crystal; symmetry; system; theory; remark; result
α-cristobalite SiO₂(101) slab with single (Q3) silanols at a coverage of 4.9 nm⁻²; -; "C atom (in C4H12NOSi; bonded to 3 H and C; one of 3 alike) of the adsorbed product of the step O-SiH2(NHtBu)* + OH → O-SiH(NHtBu)(OH)* + H (earlier: SiH2(NHtBu)2 binds at O-H and loses NHtBu as tBuNH2), coverage 0.61 × 10¹⁴ cm⁻²"; r2SCAN ΔSCF on r2SCAN+rVV10 geometries; "not checked against measurements; the product may have lower forms"; "core-level C 1s binding-energy shift (relative to C bonded to 3 H and C in gaseous SiH2(NHtBu)2) 0.11 eV; initial-state part of the C 1s shift (relative to C bonded to 3 H and C in gaseous SiH2(NHtBu)2) 0.56 eV; final-state (screening) part of the C 1s shift (relative to C bonded to 3 H and C in gaseous SiH2(NHtBu)2) -0.45 eV"
reaction of Ga(C₂H₅)₃ with CH₃SH to form Ga(C₂H₅)₂(CH₃S) and C₂H₆ in the gas phase; -; -; transition-state theory with Eckart tunneling on PW6B95-D3(BJ)//ωB97X-D3(BJ); the same calculation in ωB97M-V missed its lab check on rates; "log10 of the bimolecular rate constant in cm³/(molecule·s) at 100 °C (high-pressure limit) -19.4; log10 of the bimolecular rate constant in cm³/(molecule·s) at 200 °C (high-pressure limit) -18.5; log10 of the bimolecular rate constant in cm³/(molecule·s) at 300 °C (high-pressure limit) -17.8; log10 of the bimolecular rate constant in cm³/(molecule·s) at 400 °C (high-pressure limit) -17.3"
O interstitial near SiO₂ on polar-face 4H-SiC; -; 0.3 Å into the 4H-SiC from interface 1, the Si face, (0001), of 4H-SiC against SiO2, bonded to 1 C + 1 Si at charge 0, bonded to 2 Si at charge -2, Fermi level at the VBM of 4H-SiC, against O2 molecules; DFT (r2SCAN); "one site in one model; the defect moves or rebonds away from this site; its depth differs with its charge; not checked against measurements"; defect formation energy in charge state -2 2.96 eV
F/Si(100)-(2×1) (1 ML, one F per dimer atom); -; "N atom (in C6H18N3Ti; bonded to 2 C and Ti; one of 3 alike) of reacted Ti(NMe2)4 (split into C6H18FN3Ti (with F from the slab, with no bond to the surface) and C2H6N (on Si)), coverage 0.85 × 10¹⁴ cm⁻²"; r2SCAN on r2SCAN+rVV10 geometries; other products may be lower; "N Bader charge (ground state) -1.23 e; net Bader charge of the core-ionized nitrogen atom, core-hole charge included -1.17 e; increase in the adsorbate's Bader electron population with the core hole (an overestimate of the charge transfer) 0.13; spread of initial-state N 1s binding-energy shifts over like sites (maximum minus minimum) 0.12 eV"
cubic Sc₂O₃; -; Hᵢ, defect charge -1, C3 point symmetry; PBEsol at r2SCAN's lattice; -; mean bond length d_H–Sc from the defect H to its 3 nearest Sc atoms (80-atom host supercell, 1×1×1 k-mesh) 2.099 angstrom
In-Ga-O in the amorphous phase (In:Ga at. ratio 1:5); -; "O atom (bonded to 1 In and 2 Ga; 3.45 Å from the defect) at an O vacancy holding one H (charge +1; as H on metal; the missing O was bonded to 1 In and 2 Ga; nearest metals Ga at 1.7 Å, In at 2.1 Å, Ga at 2.3 Å, Ga at 3.2 Å and Ga at 3.4 Å)"; HSE06 on r2SCAN geometries; "such values missed their lab check; a learned potential made the glass"; oxygen-17 quadrupolar coupling C_Q 6.01 MHz
a shorted capacitor of tetragonal (P4mm) BaTiO3 (001) on SrO-ended SrRuO3(001) and under SrO-ended SrMoO3(001); -; 17 cation planes thick, ending in TiO2, cubic perovskite SrRuO3 and cubic perovskite SrMoO3 strained to fit the film, abrupt single-domain model, polarized away from the top interface, reached by spontaneous reversal from the opposite polarity; r2SCAN+rVV10; "not checked against measurements; a band edge is near the Fermi level in r2SCAN+rVV10, so carriers may spill into the film"; zero-field polarization P_z of the local structure in the middle of the film 31.8 μC/cm²
amorphous In-Zn oxide (In:Zn = 1:3); -; "Zn atom (bonded to 4 O; 2.74 Å from the defect) at interstitial H (charge +1; as a hydroxyl; nearest metals Zn at 2.2 Å, Zn at 2.3 Å, Zn at 2.5 Å, Zn at 2.7 Å and Zn at 2.7 Å)"; LAK on r2SCAN geometries; "such values missed their lab check; a learned potential made the glass"; ⁶⁷Zn quadrupole coupling C_Q (eQV_zz/h) 22.8 MHz
extra O atom at an interstitial site near the amorphous HfO₂/amorphous In₃GaZn₂O₈ interface; -; a-HfO₂, 1.0 Å from interface 1, neighbours 2 Hf + 1 O + 1 Zn at q = +2, 1 Hf + 1 In + 1 Zn at q = -2; hybrid DFT (HSE06); "one site in one model; the defect moves or rebonds away from this site"; "total spin magnetization in charge state +2 0.00 μB; shortest bond length of the O atom, to O, charge state +2 1.451 angstrom; net atomic charge on the O atom from IAO population analysis, charge state +2 -0.51 e"
the reaction H2O* + O* → 2 OH* on Hf/N-terminated HfN(100); -; -; rev-vdW-DF2; this method missed its lab check; activation energy E_a (reference: reactants adsorbed separately) 0.24 eV
bare (111)-oriented Ir; -; "band of the in-plane vibration of H bonded to three Ir (the 2nd highest in wavenumber of 3 such; one mode per cell) at the reacting site after the step SiH3* → SiH2* + H* (earlier: SiH4 dissociates at its bond to H), in-plane cell area of 1.0 nm²"; r2SCAN+rVV10; "not checked against measurements; one H had left the Si atom beforehand, which the equation doesn't show; the product may have lower forms"; integrated IR absorption intensity per cell, polarised along the surface normal 0.1 km/mol
reaction Si2Cl6* → 2 SiCl3* on Ni/Si-terminated NiSi(111) precovered with 1.9 dmap per nm²; -; 1.54 nm² cell, dmap: 1-dimethylamino-2-propoxide; r2SCAN+rVV10//rev-vdW-DF2; "the same calculation in rev-vdW-DF2 missed its lab check on clean surfaces' barriers; the layer has a lower arrangement that the search missed; only an estimate, as no saddle converged"; "forward activation barrier from the adsorbed reactant 1.73 eV; apparent activation energy relative to the gas-phase reactant 1.15 eV"
NiAl; Pm3̄m; (110)[001] shear superimposed on a constant hydrostatic tensile stress of 2 GPa, other stress components relaxed, stress and strain relative to the hydrostatic state; DFT (r2SCAN); "not checked against measurements; approximate; only a few wavevectors were tested"; "σ_true at first loss of stability (by phonon softening) 17.1 GPa; engineering shear strain at the onset of instability 18.8 %"
Ge(111) whose outermost Ge atoms each hold one H; -; reaction Ge-H* + WF6 → Ge-WF5* + HF (ligand exchange on a hydrogen-ended surface), A = 1.25 nm² per surface cell; RPBE//r2SCAN+rVV10; not checked against measurements; "ΔE_ads before reaction (negative if bound) 0.08 eV; energy of the separated products relative to the separated reactants 1.42 eV; reaction energy to the adsorbed product state, referenced to the separated reactants, before desorption 1.68 eV; product desorption energy -0.27 eV"
dissociation of adsorbed AlHI₂ into AlHI* and I* on Al-terminated ZrAl₃(110) (D0₂₃ structure); -; -; r2SCAN+rVV10//rev-vdW-DF2; this method puts whole depositions too far uphill; Δ_rE for separately adsorbed species 0.15 eV
gas-phase addition MoO2(acac)2 + BH3 → MoH(O)(BH2O)(acac)2; -; acac: acetylacetonate; PBE0-D3(BJ)//ωB97X-D3(BJ); not checked against measurements; molar reaction enthalpy Δ_rH at T = 298 K -61.7 kJ/mol
a-InGaZnO (In:Ga:Zn = 1:1:2); -; "Zn atom (bonded to 4 O; 1.72 Å from the defect) at an O vacancy (charge +2; the missing O was bonded to 1 Ga and 3 Zn; nearest metals Zn at 1.7 Å, Zn at 2.4 Å, Ga at 2.4 Å, Zn at 3.0 Å and Ga at 3.3 Å)"; DFT (r2SCAN); "not checked against measurements; a learned potential made the glass; includes a lasting rearrangement of the glass; without the cell's charged background, about 0.2 eV higher per unit of positive charge; with the core hole its sign may differ"; "initial-state Zn 1s binding energy relative to the average for zinc in the defect-free film 0.17 eV; initial-state ΔBE(Zn 1s) vs. the same atom without the defect 0.04 eV"
P diffusion toward the bulk at the Ru(101̄1) surface; -; P at 1.5 atoms/nm², initial state the most stable surface site, final state the most stable site 2.15–4.3 Å beneath the surface; r2SCAN+rVV10 on rescaled rev-vdW-DF2 geometries; "not checked against measurements; the saddle leads to a state with a displaced host atom"; overall barrier height excluding zero-point energy 6.05 eV
YAG (Y₃Al₅O₁₂); Ia3̄d; Agᵢ; DD-RSH-CAM; "the guest may have taken a host atom's site; this charge state isn't settled"; nearest-neighbour Ag–O distance, charge state -1 2.36 angstrom
amorphous InGaZnO₄ surface with 6.9 OH groups per nm²; -; band of the O-H stretch of hydrogen-bonded OH bonded to two Zn (one mode per cell) at the reacting site after the step O-H* + O-WF5* → (O)2WF4* + HF (earlier: WF6 binds at O-H and loses F as HF), in-plane cell area of 1.2 nm²; r2SCAN+rVV10; "such values missed their lab check in r2SCAN+rVV10; one small patch, and a learned potential made the glass; the product may have lower forms"; "harmonic frequency ω 3620 cm^-1; harmonic vibrational frequency upon H-to-D isotopic substitution 2637 cm^-1"
β-phase Si₃N₄ (0001) surface functionalized with NH₂ at 6.0 groups/nm² and NH at 6.0 groups/nm²; -; etch step (*N)2(*NH)SiCl + HF(g) → (*N)2(*NH)SiF + HCl(g) (HF replacing Cl), simulation cell of 1.50 nm²; HSE06-D3(BJ)//r2SCAN+rVV10 with a ωB97M-V cluster correction; r2SCAN+rVV10 missed its lab check on barriers; forward barrier from the adsorbed state 1.90 eV
P-4m2 phase of GaAlAs₂ with carbon substituted for 6.25% of its aluminum atoms (6.8×10²⁰ dopants per cm³); -; ordered-alloy model without spin-orbit coupling, periodic arrangement of neutral dopant atoms, undoped bulk r2SCAN cell dimensions; TASK on r2SCAN geometries; not checked against measurements; theoretical change in E_g with doping (host-like valence edge to host-like conduction edge) -0.082 eV
bare Rh(111); -; "band of the bend of CH bonded to two C and Rh (the 5th highest in wavenumber of 6 such; 2 modes per cell) at the reacting site after the step RuCp2 → Ru(C5H5)* + C5H5*, 1.0 nm² cell"; r2SCAN+rVV10; "such values missed their lab check in r2SCAN+rVV10; the product may have lower forms"; harmonic freq. (intensity-weighted avg.) 890 cm^-1
hydroxylated MgO(111), with 13.1 bridging OH per nm²; -; "band of the O-H stretch of hydrogen-bonded OH bonded to three Mg (the higher in wavenumber of 2 such; one mode per cell) at the reacting site after the step O-H* + Hf(NMe2)4 → O-Hf(NMe2)3* + HNMe2, in-plane cell area of 0.9 nm²"; DFT-PBEsol; the product may have lower forms; average length of the bonds undergoing the stretching vibration 0.984 angstrom